{"formula": "hexagonal lanthanum gold germanide (La2AuGe3)", "sg": "P-6m2, no. 187", "xc": "r²SCAN", "density ρ [g/cm³]": 7.96, "E_compound − E_competing phases [meV atom⁻¹]": 22, "energy of cohesion [eV per atom]": 4.69, "D(E_F) [per eV per atom]": 0.38}
{"formula": "orthorhombic yttrium gallium nitride (YGaN2)", "sg": "Fdd2, no. 43", "xc": "r²SCAN", "density ρ [g/cm³]": 5.94, "energy of cohesion [eV per atom]": 5.20}